Calculated properties

We ran PET-OMAD-S (machine-learned potential) on monoclinic Zn2Sb2O7 (C2/m) and found that its shear modulus (Hill average) is 23.97 GPa, its Young's modulus (Hill average) is 64.85 GPa, its Poisson's ratio (Hill average) is 0.353, its longitudinal speed of sound in a polycrystal is 4.538 km/s, its transverse speed of sound in a polycrystal is 2.165 km/s and its elastic Debye temperature is 298.3 K.

We ran PET-OMat-S (machine-learned potential) on monoclinic Pt4Au2Ag3 (C2/m) and found that its shear modulus (Hill average) is 37.02 GPa, its Young's modulus (Hill average) is 103.0 GPa, its Poisson's ratio (Hill average) is 0.391, its longitudinal speed of sound in a polycrystal is 3.534 km/s, its transverse speed of sound in a polycrystal is 1.495 km/s and its elastic Debye temperature is 196.9 K.

When orthorhombic Ti2Ir5Mn (Amm2) is calculated with PET-OMat-S (machine-learned potential), the shear modulus (Hill average) is 111.9 GPa, the Young's modulus (Hill average) is 285.2 GPa, the Poisson's ratio (Hill average) is 0.274, the longitudinal speed of sound in a polycrystal is 4.745 km/s, the transverse speed of sound in a polycrystal is 2.648 km/s and the elastic Debye temperature is 360.3 K.

When cubic Ta3Pd (Pm-3n) is calculated with EAM (force field), the shear modulus (Hill average) is 48.31 GPa, the Young's modulus (Hill average) is 132.9 GPa, the elastic constant C11 is 301.4 GPa, the elastic constant C12 is 116.7 GPa, the elastic constant C44 is 30.34 GPa and the Poisson's ratio (Hill average) is 0.376.

We ran r2SCAN on monoclinic ordered Hf0.5Zr0.5O2 (Pm) and found that its shear modulus (Hill average) is 90.49 GPa, its Young's modulus (Hill average) is 240.8 GPa, its Poisson's ratio (Hill average) is 0.331, its longitudinal speed of sound in a polycrystal is 6.612 km/s and its transverse speed of sound in a polycrystal is 3.324 km/s.

When tetragonal FeNi2Al3 (P4/mmm) is calculated with PET-OMat-S (machine-learned potential), the shear modulus (Hill average) is 86.92 GPa, the Young's modulus (Hill average) is 221.6 GPa, the elastic constant C11 is 228.8 GPa, the elastic constant C12 is 139.8 GPa, the elastic constant C13 is 125.5 GPa and the elastic constant C33 is 236.8 GPa.

We ran SevenNet-0 (machine-learned potential) on tetragonal Lu2Pt2In (P4/mbm) (cell parameters taken from Y2Pt2In) and found that its shear modulus (Hill average) is 22.58 GPa, its Young's modulus (Hill average) is 62.04 GPa, its elastic constant C11 is 105.7 GPa, its elastic constant C12 is 72.16 GPa, its elastic constant C13 is 69.76 GPa and its elastic constant C33 is 101.4 GPa.

When Kr (Fm-3m) is calculated with r²SCAN+D3(BJ), the shear modulus (Hill average) is 1.89 GPa, the Young's modulus (Hill average) is 4.73 GPa, the elastic constant C11 is 4.63 GPa, the elastic constant C12 is 2.39 GPa and the elastic constant C44 is 2.69 GPa.

We ran EAM (force field) on tetragonal Co4Pt5Cu (P4/mmm) and found that its shear modulus (Hill average) is 63.86 GPa, its Young's modulus (Hill average) is 175.1 GPa, its elastic constant C11 is 332.0 GPa, its elastic constant C12 is 158.4 GPa, its elastic constant C13 is 204.0 GPa and its elastic constant C33 is 251.8 GPa.

When La2Cu6In (P-3m1) is calculated with PET-MAD-S 1.6 (machine-learned potential), the shear modulus (Hill average) is 17.36 GPa, the Young's modulus (Hill average) is 48.35 GPa, the elastic constant C11 is 87.84 GPa, the elastic constant C12 is 63.34 GPa, the elastic constant C13 is 70.43 GPa and the elastic constant C33 is 96.37 GPa.

We ran PBEsol+D3(BJ) on beta-indium monoselenide (starting from the P63/mmc structure) and found that its shear modulus (Hill average) is 17.40 GPa, its Young's modulus (Hill average) is 44.66 GPa, its elastic constant C11 is 67.28 GPa, its elastic constant C12 is 24.43 GPa and its elastic constant C13 is 18.18 GPa.

We ran PET-OMat-S (machine-learned potential) on orthorhombic Pd5Li (Cmmm) and found that its shear modulus (Hill average) is 42.57 GPa, its Young's modulus (Hill average) is 115.5 GPa, its Poisson's ratio (Hill average) is 0.357, its longitudinal speed of sound in a polycrystal is 4.352 km/s, its transverse speed of sound in a polycrystal is 2.055 km/s and its elastic Debye temperature is 280.4 K.

We ran WC on RbNa2Bi (Fm-3m) and found that its shear modulus (Hill average) is 11.50 GPa, its Young's modulus (Hill average) is 28.07 GPa, its elastic constant C11 is 29.32 GPa, its elastic constant C12 is 10.45 GPa, its elastic constant C44 is 13.12 GPa and its Poisson's ratio (Hill average) is 0.221.

When monoclinic Zr2Ta2NbRu (C2/m) is calculated with PET-OMat-S (machine-learned potential), the shear modulus (Hill average) is 56.19 GPa, the Young's modulus (Hill average) is 151.1 GPa, the Poisson's ratio (Hill average) is 0.344, the longitudinal speed of sound in a polycrystal is 4.749 km/s, the transverse speed of sound in a polycrystal is 2.314 km/s and the elastic Debye temperature is 287.7 K.

We ran MACE-MPA-0 (machine-learned potential) on rhombohedral TaW2C2 (R-3m) and found that its shear modulus (Hill average) is 143.8 GPa, its Young's modulus (Hill average) is 378.2 GPa, its elastic constant C11 is 509.4 GPa, its elastic constant C12 is 213.0 GPa, its elastic constant C13 is 272.8 GPa and its elastic constant C33 is 545.6 GPa.

We ran MACE-MPA-0 (machine-learned potential) on rhombohedral ordered Hg0.75Zn0.25S0.25Te0.75 (R3m) and found that its shear modulus (Hill average) is 15.26 GPa, its Young's modulus (Hill average) is 40.45 GPa, its elastic constant C11 is 62.98 GPa, its elastic constant C12 is 28.39 GPa, its elastic constant C13 is 23.78 GPa and its elastic constant C33 is 70.59 GPa.